Simulation summary

| Compound | Symmetry | Theory | Frequency of the lowest Γ-point optical mode (negative values denote imaginary frequencies) [cm-1] | ⟨ε_∞⟩ | Isotropically averaged refractive index n(λ → ∞) |
|---|---|---|---|---|---|
| RbSc2Cl7 | Cmmm | PBEsol | 42.62 | 3.792 | 1.947 |